DFT results

At the ωB97M-V//ωB97X-D3(BJ) level, the gas-phase dissociative electron attachment e⁻ + EtCpH → C6H7⁻ (SMILES [CH2]C1=CC=CC1) + CH3 (parent molecule: 1-ethylcyclopentadiene) (remark: not checked against measurements) shows a thermochemical threshold energy at 0 K of 2.42 eV.
At the optB88-vdW//rev-vdW-DF2 level, CH2C(C)O* → CH2* + CCO* on Ru(0001) (remark: the same calculation in rev-vdW-DF2 missed its lab check) shows an activation barrier from the adsorbed reactant of 0.61 eV.
At the r²SCAN-D4//ωB97X-D3(BJ) level, the gas-phase dissociative ionization e⁻ + PhSH → Ph⁺ + SH + 2 e⁻ (parent molecule: benzenethiol) (remark: not checked against measurements) shows a thermochemical threshold energy at 0 K of 11.77 eV.
According to PBEsol ΔSCF on r²SCAN+rVV10 geometries, a surface Co atom (bonded to 7 Si, and to I of the adsorbate; 0.4 Å below the adsorbate-free surface's top heavy atom) beside intact adsorbed HI on CoSi2(111) (bare, Si-Co-Si termination) (adsorbed at a surface density of 0.91 × 10¹⁴ per cm²) (remark: its lab check passed, but had no case like this; at best metastable, as a reacted form is lower) has a core-level Co 2p3/2 binding-energy shift (relative to the substrate's own line) of -0.29 eV.
According to hybrid DFT (HSE06), interstitial P in alpha-Si3N4 [P31c] has a distance from the P atom to its nearest neighbour, N (charge +3) of 1.81 Å, a distance from the P atom to its nearest neighbour, N (charge +2) of 1.79 Å, a distance from the P atom to its nearest neighbour, N (charge +1) of 1.85 Å, a distance from the P atom to its nearest neighbour, N (charge 0) of 1.85 Å, a distance from the P atom to its nearest neighbour, N (charge -1) of 1.89 Å and a distance from the P atom to its nearest neighbour, Si (charge -3) of 2.17 Å.
According to DFT (r2SCAN), oxygen vacancy (V_O) in amorphous indium gallium zinc oxide with In:Ga:Zn = 3:2:1 (174-atom model no. 3) (remark: a learned potential made the glass; not checked against measurements; the RPA puts such levels lower in energy) has a transition level below conduction band (+2/0, between each charge's most stable site) of -0.58 eV.
According to DD-RSH-CAM, Cl at the O position in α-aluminium oxide (remark: a lower state may be missing; the host's gap may be too wide; this method missed its lab check) has a transition level above valence band (+1/-1) of 9.07 eV and a transition level below conduction band (+1/-1) of 0.91 eV.
At the rev-vdW-DF2 level, the reaction SiHF* → SiH* + F* on Ru/Si-terminated CsCl-type RuSi(110) (remark: the saddle has no imaginary mode on a rigid slab) shows a F-Si distance in the transition state (breaking bond) of 2.51 Å, a net Bader charge on the adsorbate in the transition state of -0.32 e and a zero-point correction to the forward barrier of -0.03 eV.
At the DFT (r2SCAN) level, an In atom (bonded to 6 O; 3.83 Å from the defect) at an O vacancy holding one H (charge +1; as H on metal; the missing O was bonded to 2 In, 1 Ga and 1 Zn; nearest metals In at 2.1 Å, Ga at 2.1 Å, In at 2.2 Å, Zn at 2.4 Å and Zn at 3.4 Å) in In-Ga-Zn oxide (amorphous, 4:1:1 metal atomic ratio) (remark: not checked against measurements; a learned potential made the glass; without the cell's charged background, about 0.2 eV higher per unit of positive charge; with the core hole its sign may differ) shows an initial-state In 1s binding-energy shift (relative to its element's mean in the defect-free film) of -0.10 eV and an initial-state In 1s binding-energy shift (relative to the same atom without the defect) of 0.05 eV.
At the ωB97M-V//ωB97X-D3(BJ) level, SnH2(CF3)⁻(g) → SnH(CF3)(g) + H⁻(g) (remark: not checked against measurements) shows a dissociation energy at 0 K of 3.75 eV.
At the PBEsol + SOC + Landauer transport level, the W/W via interface, bcc (110) on both sides, with 7 S atoms/nm² at the interface (bottom-up layer sequence, 0° between close-packed rows) (remark: the same calculation in r2SCAN missed its lab check on sharp joins of pure metals; an idealized interface) shows a specific resistance of 1.72 fΩ m², a mean electron reflection probability of 56.2 % and a Landauer conductance per area of 0.3273 ×10¹⁵ S/m².
According to DD-r²SCAN, Sn on a lattice site paired with S on a lattice site in elemental silicon-I (μ_tot(q = +1) = 1 μB, μ_tot(q = 0) = 0 μB) (remark: such values missed their lab check) has a relaxation energy (charge +1, from the geometry of charge 0) of 0.02 eV, a Huang Rhys factor (charge +1, from the geometry of charge 0) of 0.53, an effective phonon energy (charge +1, along the +1/0 configuration coordinate) of 33 meV, a relaxation energy (charge 0, from the geometry of charge +1) of 0.02 eV, a Huang Rhys factor (charge 0, from the geometry of charge +1) of 0.53 and an effective phonon energy (charge 0, along the +1/0 configuration coordinate) of 33 meV.
At the r²SCAN ΔSCF on r²SCAN+rVV10 geometries level, a surface Zr atom (bonded to 6 O, and to O of the adsorbate; 1.1 Å below the adsorbate-free surface's top heavy atom) beside the adsorbed product of the step O-H* + MoO2Cl2 → O-MoO2Cl* + HCl on hydroxylated m-ZrO2(001) at a bridging OH coverage of 7.5 nm⁻² (adsorbed at a surface density of 0.93 × 10¹⁴ per cm²) (remark: its lab check passed, but had no case like this; the product may have lower forms; less sure for a transition metal in a compound) shows a core-level Zr 3d5/2 binding-energy shift (relative to the substrate's own line) of -0.11 eV, an initial-state part of the Zr 3d5/2 shift (relative to the substrate's own line) of -0.27 eV and a final-state (screening) part of the Zr 3d5/2 shift (relative to the substrate's own line) of 0.16 eV.
According to transition-state theory on optB88-vdW//r²SCAN+rVV10, dichlorobis(cyclopentadienyl)hafnium adsorbed on a full inhibitor layer of acetylacetone (enol) (bound by Hacac + OH* → C5H7O2* + H2O; 3.3 per nm²), less one molecule per cell, on amorphous HfO2 with 6.7 OH/nm² (surface cell area 1.19 nm²) (remark: not checked against measurements; one patch of a glass that a learned potential made; with estimated vibrations) has a Arrhenius activation energy of molecular desorption (250 °C) of 0.73 eV, a log10 of the rate constant of molecular desorption in s⁻¹ (150 °C) of 8.9, a log10 of the rate constant of molecular desorption in s⁻¹ (250 °C) of 10.6 and a log10 of the rate constant of molecular desorption in s⁻¹ (350 °C) of 11.7.
At the hybrid DFT (HSE06) level, Cr in an interstitial position in corundum-type gallia (remark: a lower state may be missing; this method missed its lab check on levels) shows an emission width at 300 K (hole capture at charge +2) of 0.79 eV.
At the CCSD(T)//ωB97X-D3(BJ) level, the gas-phase dissociation IrH(CO) → IrH + CO (remark: not checked against measurements; includes a large, rough spin-orbit shift) shows a bond dissociation energy at 0 K of 2.45 eV.
At the ωB97M-V/C-PCM//B3LYP-D4 level, the aqueous oxidation of the Si-Ge bond of SiF3-GeH3 (a cluster model of SiGe) by HO2⁻ (3 further explicit waters, etchant at 1 mol/L, multistep oxidation) (remark: this method missed its lab check; no saddle was found, so a constrained structure stands in for it) shows a Gibbs energy of the first transition state relative to the separated reactants (Si-O forms, 25 °C) of 24.9 kJ/mol.
According to DFT (r2SCAN), N on O's site in amorphous In-Zn oxide (In:Zn = 1:1) (charge -1, as a nitride ion, with N bonded to Zn at 1.92 Å, Zn at 1.95 Å, Zn at 2.00 Å, In at 2.09 Å) (remark: a learned potential made the glass) has a highest harmonic wavenumber of the defect's atoms, with the host held of 614 cm-1 and a Bader charge of that N of -1.47 e.
At the DFT (r2SCAN) level, an O atom (bonded to 1 In and 2 Zn; to 1 In and 3 Zn without the defect; 3.31 Å from the defect) at an O vacancy (charge +2; the missing O was bonded to 2 In and 2 Zn; nearest metals Zn at 2.3 Å, In at 2.5 Å, Zn at 3.1 Å, Ga at 3.3 Å and In at 3.3 Å) in InGaZnO4 in a low-density amorphous state at 5.24 g/cm³ (remark: such values missed their lab check; a learned potential made the glass) shows a quadrupole coupling C_Q of ¹⁷O of 4.50 MHz and a field-gradient asymmetry η of 0.38.
According to r²SCAN with HSE06 band edges, Se at the Ge position in zinc-blende GeSi has a transition level above valence band (+2/+1) of 0.34 eV, a transition level below conduction band (+2/+1) of 0.75 eV, a transition level above valence band (+1/0) of 0.76 eV and a transition level below conduction band (+1/0) of 0.33 eV.
At the dielectric-dependent range-separated hybrid r²SCAN level, Bi_Te defect in a free-standing 2H-MoTe2 monolayer (remark: such values missed their lab check) shows a transition level above valence band (+1/0) of 0.21 eV, a transition level below conduction band (+1/0) of 1.69 eV, a transition level relative to the vacuum level (+1/0) of -5.19 eV, a transition level above valence band (0/-1) of 0.82 eV, a transition level below conduction band (0/-1) of 1.08 eV and a transition level relative to the vacuum level (0/-1) of -4.58 eV.
According to HSE06 on r²SCAN geometries, an O atom (bonded to 3 Ga; 2.87 Å from the defect) at an O vacancy holding one H (charge -1; as H on metal; the missing O was bonded to 2 Ga and 2 Zn; nearest metals Ga at 1.8 Å, Ga at 2.2 Å, Zn at 2.4 Å, Zn at 2.6 Å and Zn at 2.9 Å) in In-Ga-Zn oxide (amorphous, 1:3:6 metal atomic ratio) (remark: such values missed their lab check; a learned potential made the glass; metals trap two of the electrons, and in HSE06 such forms are almost never as stable as charge +1) has a quadrupole coupling C_Q of ¹⁷O of 6.21 MHz.
According to ωB97M-V//ωB97X-D3(BJ), gaseous PO2H (name: hydridodioxophosphorus) has a O 2p share of the extra electron's orbital in the relaxed anion of 37 %, a P 3p share of the extra electron's orbital in the relaxed anion of 30 %, a P 3s share of the extra electron's orbital in the relaxed anion of 14 %, a H 1s share of the extra electron's orbital in the relaxed anion of 9 %, a share of the extra electron's orbital in the relaxed anion that lies outside the free atoms' occupied shells of 9 % and a root-mean-square radius of the extra electron's orbital in the relaxed anion of 1.7 Å.
According to DFT (r2SCAN), cubic aluminium (Al) [Fm-3m, No. 225] (compression ∥ [111], all other σ_ij = 0) has a transverse strain (along [1-10], at 0.8% compressive strain) of 0.2 %, a transverse strain (along [1-10], at 2% compressive strain) of 0.6 %, a transverse strain (along [1-10], at 4% compressive strain) of 1.3 %, a transverse strain (along [1-10], at 6% compressive strain) of 2.2 %, a transverse strain (along [1-10], at 8% compressive strain) of 3.1 % and a transverse strain (along [1-10], at 10% compressive strain) of 4.2 %.
According to r²SCAN+rVV10, the band of the O-H stretch of hydrogen-bonded OH2 bonded to Ga (the highest in wavenumber of 5 such; one mode per cell) on GaN(0001), with OH on three in four of the top Ga atoms and H2O on the rest (1.0 nm² cell) (remark: not checked against measurements; the slab has an unscreened polarization field) has an infrared intensity (per cell, field normal to the surface) of 2.7 km/mol.
At the ωB97M-V//ωB97X-D3(BJ) level, the gas-phase dissociative ionization e⁻ + MoCl(NCMe) → MoCl + MeCN⁺ + 2 e⁻ (NCMe: acetonitrile) (remark: not checked against measurements; unsure, as CCSD(T) disagrees; a ground state's spin is unsure) shows a thermochemical threshold energy at 0 K of 13.18 eV.
According to rev-vdW-DF2, the elementary step CH3NHC* + * → CH3NC* + H* on Ir(111) has a N-H distance in the transition state (breaking bond) of 1.44 Å, a magnitude of the transition state's imaginary frequency (rigid slab) of 1444 cm-1, a net Bader charge on the adsorbate in the transition state of -0.22 e and a zero-point correction to the forward barrier of -0.19 eV.
At the ωB97M-V//r²SCAN+rVV10 level, the reaction Hf* + 4 F* + 4 H2(g) → Hf vacancy + HfH4(g) + 4 HF(g) at a top Hf atom (originally bonded to 6 F) on HfF4 (100) surface (1.52 nm² supercell) (remark: r2SCAN+rVV10 missed its lab check on which materials etch) shows an overall reaction energy per atom removed of 12.70 eV.
According to rev-vdW-DF2 on r²SCAN+rVV10 geometries, one Kr atom in fluorosilicate glass (SiOF) with 7% F (modelled as Si36F8O68) (at one cell's lowest site, centred 2.99 Å from the nearest atom of the undisturbed glass, closest contact Kr to F 3.12 Å) (remark: not checked against measurements; the glass is a bond-switching model) has a solution energy (from the free gas, negative if bound) of -0.24 eV.
According to DFT (r2SCAN), a Zn atom (bonded to 5 O; 3.93 Å from the defect) at an O vacancy (charge 0; the missing O was bonded to 2 In and 2 Zn; nearest metals In at 1.6 Å, Zn at 1.8 Å, Zn at 2.1 Å, In at 2.3 Å and Ga at 3.7 Å) in In-Ga-Zn oxide (amorphous, 5:1:6 metal atomic ratio) (remark: such values missed their lab check; a learned potential made the glass) has a quadrupole coupling C_Q of ⁶⁷Zn of -24.6 MHz and a field-gradient asymmetry η of 0.63.
According to scalar-relativistic ωB97M-V, the tin–gold neutral-atom pair in isolation (collision treated classically, repulsive wall only, lowest state found, as a function of relative translational energy) (remark: not checked against measurements) has a momentum-transfer cross section (at 100 eV) of 5.77 Å², a momentum-transfer cross section (at 300 eV) of 3.82 Å², a momentum-transfer cross section (at 1000 eV) of 2.20 Å² and a momentum-transfer cross section (at 3000 eV) of 1.24 Å².
According to DFT (r2SCAN), cleavage on the (10-10) plane of WC [P-6m2] (WC-type structure, cut between atomic planes 1.68 Å apart, with C outermost on one side and W on the other) has a traction (at a rigid opening of 1.05 Å) of 49.0 GPa, a traction (at a rigid opening of 1.4 Å) of 31.1 GPa, a traction (at a rigid opening of 1.9 Å) of 11.0 GPa, a traction (at a rigid opening of 2.6 Å) of 2.18 GPa and a traction (at a rigid opening of 3.6 Å) of 0.51 GPa.